antipolar orthorhombic (Pbca) HfO2 with Gd on 6.25% of the cation sites and compensating vacancies on 1.56% of the O sites (clamped to the polar phase's (111) plane at +2% biaxial strain, in its own lowest orientation, one quasi-random Hf30Gd2O63 cell) was studied in DFT-PBEsol (remark: not checked against measurements), where its shortest edge length of the pseudo-cubic unit cell equals 5.092 Å, its second-longest pseudocubic lattice parameter equals 5.109 Å and its pseudocubic long-axis length equals 5.264 Å.

O on Se's site next to P on Se's site in 2H-WSe2 (P63/mmc) (2H polytype, at the measured lattice, charge -1, C3v symmetry, atom: the defect's O, with 3 W as neighbours) was studied in DFT-r2SCAN, where its largest eigenvalue of the on-site force-constant matrix (all other atoms held fixed) equals 16.6 eV/Å², its self-force constant along the middle principal axis with the rest of the lattice frozen equals 13.0 eV/Å² and its lowest eigenvalue of the single-atom Hessian (all other atoms frozen) equals 12.8 eV/Å².

atomic Cl adsorbed on Si-terminated NiSi2(111) precovered with 7.8 CO per nm² (1.15 nm² cell) was studied in rev-vdW-DF2 (remark: the layer rearranges into a lower form than its reference; an adsorbed state may be short-lived; the layer has a lower arrangement that the search missed; the layer is metastable), where its shortest Cl-Si distance (adsorbate Cl, surface Si) equals 2.12 Å.

thermal ALD of CuAl2 on Al/Cu-terminated θ-CuAl2(101) from Cu(hfac)(vtms), then AlI3, then H2 (doses: 10 Pa for 2 s then 100 Pa for 10 s then 100 Pa for 10 s, with 5 s purges, hfac: hexafluoroacetylacetonate, vtms: vinyltrimethylsilane, SiC5H12) was studied in a mean-field microkinetic model on rev-vdW-DF2 (worse than guessing on published processes) (remark: this model missed its lab check; the precursor already loosens a ligand as it lands; the model has no sink for the precursor's carbon, so any that stays limits growth; saturation is unsure, as dense layers rebuild the surface; no growth of CuAl2; that may be false, as this functional puts deposition too far uphill; not yet steady), where its net growth per cycle (GPC) of Al at 400 °C equals -0.0055 atoms/nm² and its net growth per cycle (GPC) of Cu at 400 °C equals 0.00 atoms/nm².

Vacancy-mediated migration of cadmium in ruthenium aluminide (No. 221) (replacing ruthenium, with a ruthenium-site vacancy as its partner) was studied in PBEsol on r2SCAN geometries (remark: not checked against measurements; an upper bound; activation energies built on it missed their lab check), where its barrier to long-range 3D migration equals 2.51 eV and its highest saddle-point energy for solute jumps, relative to the most stable solute–vacancy pair equals 1.77 eV.

Within DFT-r2SCAN, interstitial S in VSi2 (P6222) (most stable site, S next to 4 Si and 4 V, S taken from H2S with release of H2) (remark: not checked against measurements) is found to have an energy of solution ΔE_sol (ZPE not included) of 5.58 eV and a solution energy E_sol including zero-point energy of 5.50 eV.

Within rev-vdW-DF2, CH3CH2CH2CH on the Mo/Si-terminated (110) surface of tetragonal MoSi2 is found to have a q_ads (Bader) of -1.29 e, an adsorbate-induced work function change, one adsorbate per 1.25 nm² of -0.46 eV and a maximum harmonic vibrational wavenumber of the adsorbate of 3017 cm^-1.

Within DFT-r2SCAN, an In atom (bonded to 5 O; 3.19 Å from the defect) at interstitial H (charge -1; as a hydroxyl; nearest metals In at 2.2 Å, Zn at 2.3 Å, Zn at 2.3 Å, Zn at 2.5 Å and Zn at 2.8 Å) in a-InZnO (In:Zn = 1:1) (remark: not checked against measurements; a learned potential made the glass; it may ionize in a larger cell; metals trap two of the electrons, and in HSE06 such forms are almost never as stable as charge +1; without the cell's charged background, about 0.2 eV higher per unit of positive charge; with the core hole its sign may differ) is found to have a ΔEB(In 1s, initial state) with respect to the pristine-film In average of 0.09 eV and an initial-state chemical shift of the In 1s XPS binding energy from the same atom's defect-free value of 0.01 eV.

A complex of an oxygen substitutional on nitrogen and a missing boron atom in c-boron nitride (charge 0, spin 1, about C3v symmetry, nucleus: B with 4 N at 1.52 to 1.58 Å, 1.52 Å from the atom with the most spin, mean of 6 alike) was studied in DFT-HSE06 (remark: in a test radical the isotropic part was over 25% off the all-electron value), where its isotropic ¹¹B hyperfine coupling constant equals -7.25 MHz and its ¹¹B anisotropic hyperfine constant b (A∥ = a + 2b) equals 1.43 MHz.

A hafnium substitutional on gallium in zinc blende gallium arsenide (charge state +1) was studied in PBEsol (partly with r2SCAN force constants) + T-matrix (remark: not checked against measurements; the defect's scattering is probably a little low; a charged defect's resonance can depend on the cell's size; from a small supercell, whose images affect the defect strongly), where its lowest phonon scattering resonance frequency (sharp or broad) from phase-shift analysis equals 1.6 THz.

A Zn atom (bonded to 5 O; to 4 O without the defect; 3.49 Å from the defect) at an O vacancy (charge 0; the missing O was bonded to 3 In; nearest metals In at 1.3 Å, In at 1.7 Å, In at 3.4 Å, Zn at 3.5 Å and In at 3.5 Å) in a-InZnO (In:Zn = 2:1) was studied in HSE06 on r2SCAN geometries (remark: such values missed their lab check; a learned potential made the glass; the structure isn't a minimum in HSE06; it may ionize in a larger cell; includes a lasting rearrangement of the glass), where its ⁶⁷Zn quadrupolar coupling constant C_Q equals -21.7 MHz.

A complex of a sulfur substitutional on carbon and a missing silicon atom in 4H-silicon carbide (4H polytype, charge +1, spin 3/2, on the hexagonal site of Si and the quasi-cubic site of C, about Cs symmetry, nucleus: C with 4 Si at 1.88 to 1.89 Å, 2.91 Å from the atom with the most spin, mean of 2 alike) was studied in DFT-HSE06 (remark: a state with opposed spins is lower; the ground state is unsure), where its ¹³C Fermi contact term a equals 6.41 MHz, its axial component b of the carbon-13 hyperfine tensor (A∥ = a + 2b) equals 1.78 MHz, its site spin magnetisation (Voronoi-cell integration) equals 0.047 electrons, its spin-up minus spin-down s occupation in the atom's PAW sphere equals 0.004 electrons and its spin-up minus spin-down p occupation in the atom's PAW sphere equals 0.027 electrons.